## amorphous SiO$_2$ with a methylated surface, used as a model of SiOCH, having 2.8 Si-CH$_3$ and 1.4 OH per square nanometer, reaction O-H* + Ru(EtCp)(NC4H4) → O-Ru(EtCp)* + pyrrole (Ru(EtCp)(NC4H4) = (ethylcyclopentadienyl)(pyrrolyl)ruthenium) at a full inhibitor layer of bis(dimethylamino)dimethylsilane (bound by SiMe2(NMe2)2 + H* → SiC4H12N* + C2H7N; 0.7 per nm²), supercell area 1.45 nm², p$_{gas}$ = 10 Pa
transition-state theory on HSE06-D3(BJ)//r2SCAN+rVV10 results
remark: not checked against measurements; from a constrained structure, not a true saddle; one patch of a glass that a learned potential made; the slab may have a lower form; the true top may be higher; with estimated vibrations
Arrhenius activation energy referenced to the adsorbed state at 250 °C: 1.28 eV
log10 of the surface reaction rate constant relative to the adsorbed state, k in s⁻¹, T = 250 °C: -0.5
log10 of the reverse rate constant in s⁻¹ at 250 °C: 13.0
log10 of the probability of reaction per gas-surface collision at 250 °C: -13.5

## otherwise H-covered Si(001)-2×1, reaction P(SiH3)3(g) → P(SiH3)2* + SiH3* (dissociative adsorption) at the two atoms of one dimer (bare Si and bare Si), 2.36 nm² cell
RPBE//r2SCAN+rVV10 results
remark: not checked against measurements
adsorption energy prior to reaction, negative for binding: -0.25 eV
overall reaction energy, from the separated reactants to the product: -1.41 eV

## O⁻ + SI$_2$⁺ ion-pair channel of gas-phase SOI$_2$ under electron impact
r2SCAN-D4//ωB97X-D3(BJ) results
remark: not checked against measurements
thermochemical threshold at 0 K: 11.16 eV

## m-HfO$_2$ (space group P21/c) with substitutional Y at 6.25% and Gd at 6.25% of cation sites plus charge-compensating vacancies at 3.12% of O sites, zero external stress, random alloy modelled by one Hf$_{28}$Y$_2$Gd$_2$O$_{62}$ SQS
r2SCAN+rVV10 results
mean static k value at fixed strain: 17.2
smallest eigenvalue of the static ε$_r$ tensor at zero strain change: 14.8
ε$_2$^S (static, ε$_1$^S ≤ ε$_2$^S ≤ ε$_3$^S, principal values): 17.6
largest principal static dielectric constant at fixed strain: 19.1

## antipolar orthorhombic (Pbca) HfO2 with Ge on 18.8% of the cation sites, stress-free, one quasi-random Hf26Ge6O64 cell
r2SCAN+rVV10 results
CN_eff(Ge): 5.1
mean bond length around Ge: 1.898 angstrom
CN_eff(Hf): 6.7
mean bond length around Hf: 2.123 angstrom
CN_eff(O): 3.1
mean bond length around O: 2.069 angstrom

## gaseous 1,4-C6H4F2, name: 1,4-difluorobenzene
PBE0-D3(BJ)//ωB97X-D3(BJ) results
ionisation energy (vertical): 9.20 eV
adiabatic ionization energy (AIE): 8.89 eV

## IGZO [No. 10], pair made of antisite Zn on the Ga sublattice and H in an interstitial position, Ga and Zn ordered in rows, charge +1, spin 1/2, about C1 symmetry, nucleus: Ga with 5 O at 1.85 to 2.14 Å, 1.94 Å from the atom with the most spin
DD-PBE0 on HSE06 geometries results
⁶⁹Ga quadrupole coupling constant: 18.1 MHz
spin density integrated over the atom's Voronoi cell: -0.010 electrons

## Ir(CH$_2$CHCH$_2$)$_3$/O$_2$ thermal ALD process for Ir on Ir(211), doses: 10 Pa for 2 s then 100 Pa for 10 s, with 5 s purges
a mean-field microkinetic model on RPBE//rev-vdW-DF2 (worse than guessing on published processes) results
remark: this model missed its lab check; every site acts as a step edge in the model; the precursor already loosens a ligand as it lands; the model has no sink for the precursor's carbon, so any that stays limits growth; etching; that may be false, as this functional puts deposition too far uphill; etching may be this functional's error
net Ir GPC at 300 °C: -4600 atoms/nm²
net Ir GPC at 400 °C: -23000 atoms/nm²

## β-Si3N4(10-10) with 4.5 NH2 and 4.5 NH per nm², Cl atom (in Cl3Hf; bonded to Hf; accepting an H bond from N; one of 2 alike) of the adsorbed product of the step N-H* + HfCl4 → N-HfCl3* + HCl, coverage 0.76 per nm²
r2SCAN+rVV10 results
remark: the product may have lower forms
d_Cl-Hf: 2.46 angstrom
d(H···A) of the H-bond accepted from N: 2.35 angstrom
height along the surface normal, measured from the adsorbate-free slab's topmost heavy atom: 0.7 angstrom

## gallium nitride, pair made of P incorporated on the N sublattice and a vacant N site, charge 0, spin 1/2, about Cs symmetry, nucleus: Ga with 3 N at 1.96 to 1.97 Å and 1 Ga at 2.65 Å, 3.2 Å from the atom with the most spin
DFT-HSE06 results
⁶⁹Ga quadrupole coupling constant: 21.0 MHz
η$_{EFG}$: 0.68
spin density integrated over the atom's Voronoi cell: 0.108 electrons
site-projected net spin of s character (PAW sphere): 0.026 electrons
atomic p spin population ρ$_p$ (PAW sphere): 0.038 electrons
integrated d spin density inside the atomic PAW sphere: 0.009 electrons

## Al–Ce co-doped polar o-phase Hf$_{0.5}$Zr$_{0.5}$O$_2$ (Pca2_1) with Al on 12.5% and Ce on 6.25% of cation sites, compensated by vacancies on 3.12% of O sites, zero external stress, random alloy modelled by one Hf$_{13}$Zr$_{13}$Al$_4$Ce$_2$O$_{62}$ SQS
DFT-HSE06 results
remark: not checked against measurements; the polar phase is strongly distorted
a-axis lattice parameter: 5.265 angstrom
lattice constant b: 5.006 angstrom
lattice constant c: 5.082 angstrom

## gas-phase reaction Ge(OEt)4 + NH3 → Ge(NH2)(OEt)3 + EtOH
PBE0-D3(BJ) results
transition-state imaginary wavenumber (magnitude): 1091 cm⁻¹
breaking N-H bond length in the transition state: 1.242 angstrom
breaking Ge-O bond length in the transition state: 2.065 angstrom
forming O-H bond length in the transition state: 1.238 angstrom
forming Ge-N bond length in the transition state: 1.964 angstrom

## product complex of the gas-phase reaction SiCl3(CH2CH2CH3) + Si(OH)3(Si(OH)3) → Si(OH)3(SiCl2(CH2CH2CH3)) + SiCl(OH)3, singlet; second reactant: a molecular model of an oxygen vacancy, which is an Si-Si bond; surface modeled: silica
PW6B95-D3(BJ)//ωB97X-D3(BJ) results
remark: not checked against measurements
H − H(separated reactants) at 298 K: -67.8 kJ mol⁻¹

## a free-standing (010) film of 8 cation layers cut from polar orthorhombic (Pca21) HfO2, polar axis c, in-plane lattice relaxed, with areas as cut, bare
r2SCAN on r2SCAN+rVV10 geometries results
remark: not checked against measurements
specific surface energy (mean of both faces): 2.06 J m⁻²
energy above the bulk monoclinic (P21/c) polymorph: 485.5 meV per cation
bulk energy of the parent phase with respect to monoclinic P21/c bulk: 61.7 meV per cation
magnitude of the vacuum-level offset between the two faces: 0.00 eV

## dissociation of adsorbed cyclo[C(CH(CH$_3$)$_2$)CH(O)CHC(CH$_3$)CHCH] into cyclo[C(CH(CH$_3$)$_2$)CH(O)CHC(CH$_2$)CHCH]* and H* on Ru(0001)
rev-vdW-DF2 results
remark: this method missed its lab check
reaction barrier measured from the adsorbed reactant: 0.18 eV

## pair of neutral N and Sc atoms in vacuum, lowest-energy state found, separate α and β spatial orbitals
scalar-relativistic Hartree-Fock results
remark: unlike r2SCAN's
net number of unpaired spins at a separation of 0.125 Å: 2
net number of unpaired spins at a separation of 0.15 Å: 2
net number of unpaired spins at a separation of 0.2 Å: 2
net number of unpaired spins at a separation of 0.25 Å: 2
net number of unpaired spins at a separation of 0.3 Å: 2
net number of unpaired spins at a separation of 0.35 Å: 2